Hg1 Se1 Te2 Zn2 (C222)
functional: r2SCAN+SOC
electronic DOS in a window of about ±0.2 eV centered on the Fermi energy: 0.019 states/eV per atom

Au1 Ni1 Pt2 Sc4 (R-3m), pressurized to 8 GPa
functional: mBEEF
electronic DOS in a window of about ±0.2 eV centered on the Fermi energy: 0.569 states/eV per atom

S4 Te2 Ti3 (C2/m), fixed Hf3S4Te2 cell
functional: optB86b-vdW
remark: doubtful: the average over energy may be far from the value at the Fermi level itself, and can even change the other way
electronic DOS in a window of about ±0.2 eV centered on the Fermi energy: 0.443 states/eV per atom

Ca1 Fe1 Si2 (Cmcm), fixed CaFeGe2 cell
functional: PBEsol
electronic DOS in a window of about ±0.2 eV centered on the Fermi energy: 0.814 states/eV per atom
maximum spin magnetic moment on a single atom: 1.162 μ_B

Bi2 S4 Sc1 (R-3m), fixed ScBi2Se4 cell
functional: HSE06
remark: doubtful: a control may not isolate what it is meant to, or may not be quite as described
electronic DOS in a window of about ±0.2 eV centered on the Fermi energy: 0.621 states/eV per atom

AgAl (Cmmm)
functional: LDA
remark: doubtful
electronic DOS in a window of about ±0.2 eV centered on the Fermi energy: 0.339 states/eV per atom

Mo3Co2NiSi3 (P3m1), +2% uniaxial strain along [1-100], other dimensions held
functional: WC
electronic DOS in a window of about ±0.2 eV centered on the Fermi energy: 0.604 states/eV per atom

Pt1 Sn1 U1 (P-62m), uniaxially strained by +1.5% along [1-100], zero transverse strain
functional: PBEsol
electronic DOS in a window of about ±0.2 eV centered on the Fermi energy: 2.479 states/eV per atom
degree of spin polarisation around EF: 73.76 %
maximum spin magnetic moment on a single atom: 2.242 μ_B
strain-induced change in total energy: 2.651 meV/atom
applied uniaxial stress (σ > 0 for tension): 2.386 GPa

Ca3LaTe4 (Cmmm)
functional: r²SCAN
electronic DOS in a window of about ±0.2 eV centered on the Fermi energy: 0.311 states/eV per atom

γ-TiCu (P4/nmm)
functional: MS1
electronic DOS in a window of about ±0.2 eV centered on the Fermi energy: 0.587 states/eV per atom
average Fermi velocity: 3.814 10⁵ m/s

Ir2 Ru1 Si2 (P-3m1)
functional: LDA
electronic DOS in a window of about ±0.2 eV centered on the Fermi energy: 0.540 states/eV per atom

Ga1 Ni6 Ti1 (P4/mmm), +5.4% shear deformation between [100] and [001]
functional: HLE17
electronic DOS in a window of about ±0.2 eV centered on the Fermi energy: 0.559 states/eV per atom

Ru2CoPt4Cu (P4/mmm), -0.5% biaxial strain in the (001) plane
functional: PBEsol
electronic DOS in a window of about ±0.2 eV centered on the Fermi energy: 1.156 states/eV per atom
degree of spin polarisation around EF: -6.44 %
maximum spin magnetic moment on a single atom: 1.819 μ_B
volumetric magnetocrystalline anisotropy Kmc (positive for easy axis, negative for easy plane): -2.226 MJ/m³
M_orb for the most magnetic atomic species: 0.040 μ_B
strain-induced change in total energy: 0.919 meV/atom

PdCuPSeS (Cmc21)
functional: PBEsol
electronic DOS in a window of about ±0.2 eV centered on the Fermi energy: 0.239 states/eV per atom

Cu3 Rh2 (R-3m)
functional: r2SCAN+rVV10
electronic DOS in a window of about ±0.2 eV centered on the Fermi energy: 0.826 states/eV per atom

Cd5Cu3 (I4mm)
functional: PBEsol
electronic DOS in a window of about ±0.2 eV centered on the Fermi energy: 0.243 states/eV per atom

Al1 Cu1 Zr4 (P4/mmm)
functional: revTPSS
electronic DOS in a window of about ±0.2 eV centered on the Fermi energy: 0.839 states/eV per atom

Mo2 Pt1 Se2 Te4 (P-6m2), -2% (0001) biaxial strain
functional: r2SCAN+rVV10
electronic DOS in a window of about ±0.2 eV centered on the Fermi energy: 0.360 states/eV per atom
strain-induced change in total energy: 8.612 meV/atom
direction-averaged in-plane stress σip (positive for tension): -2.758 GPa

Co2 Hf1 Si2 (I4/mmm), ε_[110] = +2%, uniaxial
functional: r²SCAN
electronic DOS in a window of about ±0.2 eV centered on the Fermi energy: 0.480 states/eV per atom
strain-induced change in total energy: 5.230 meV/atom
applied uniaxial stress (σ > 0 for tension): 6.049 GPa

V2GaC MAX phase, biaxially strained by +2.4% in the (10-10) plane, cell otherwise fixed
functional: r²SCAN
electronic DOS in a window of about ±0.2 eV centered on the Fermi energy: 0.598 states/eV per atom
strain-induced change in total energy: 18.47 meV/atom
direction-averaged in-plane stress σip (positive for tension): 9.889 GPa

Mg1 Mn1 Nb6 (Pm-3), fixed Nb6MnAl cell
functional: HSE06
remark: doubtful
electronic DOS in a window of about ±0.2 eV centered on the Fermi energy: 0.456 states/eV per atom

Hf1 In1 Mg2 (P4/mmm)
functional: MS2
electronic DOS in a window of about ±0.2 eV centered on the Fermi energy: 0.442 states/eV per atom
average Fermi velocity: 5.192 10⁵ m/s

Ag2 Al1 Ba1 Te4 (I-42m)
functional: r2SCAN+SOC
electronic DOS in a window of about ±0.2 eV centered on the Fermi energy: 0.379 states/eV per atom

Cr1 Ir6 Sc1 (P4/mmm), fixed TiCrIr6 cell
functional: mTASK
electronic DOS in a window of about ±0.2 eV centered on the Fermi energy: 0.542 states/eV per atom

Fe4 Mn3 (I4/mmm)
functional: r²SCAN
electronic DOS in a window of about ±0.2 eV centered on the Fermi energy: 0.771 states/eV per atom
degree of spin polarisation around EF: 44.57 %
maximum spin magnetic moment on a single atom: 2.521 μ_B

Heusler Ni2FeAl
functional: r2SCAN+SOC
electronic DOS in a window of about ±0.2 eV centered on the Fermi energy: 0.844 states/eV per atom
maximum spin magnetic moment on a single atom: 3.066 μ_B
highest atom-resolved orbital moment mL in absolute value: 0.040 μ_B

Hf2 Mn2 Si4 V1 Zr1 (Cm), ε_[010] = +2.4%, uniaxial
functional: MGGAC
remark: doubtful: the average over energy may be far from the value at the Fermi level itself, and can even change the other way
electronic DOS in a window of about ±0.2 eV centered on the Fermi energy: 0.610 states/eV per atom

Co1 Pd3 Pt1 Ru5 (Pmm2)
functional: PBEsol
electronic DOS in a window of about ±0.2 eV centered on the Fermi energy: 1.340 states/eV per atom
degree of spin polarisation around EF: 0.02 %
maximum spin magnetic moment on a single atom: 1.376 μ_B

Cs1 K1 P1 Rb1 (P6_3mc)
functional: PBEsol
electronic DOS in a window of about ±0.2 eV centered on the Fermi energy: 0.462 states/eV per atom

Fe3 Mn1 (P6_3/mmc)
functional: PBEsol
remark: doubtful
electronic DOS in a window of about ±0.2 eV centered on the Fermi energy: 0.955 states/eV per atom
degree of spin polarisation around EF: -23.55 %
modulus of rigidity (Hill average): 187.5 GPa
Young's modulus (Voigt–Reuss–Hill average): 447.7 GPa
C11: 518.3 GPa
C12: 160.5 GPa

La2BiAs (P4/mmm), at 1 GPa
functional: SCAN+rVV10
electronic DOS in a window of about ±0.2 eV centered on the Fermi energy: 0.084 states/eV per atom

AgIn (P6/mmm)
functional: SCAN
electronic DOS in a window of about ±0.2 eV centered on the Fermi energy: 0.325 states/eV per atom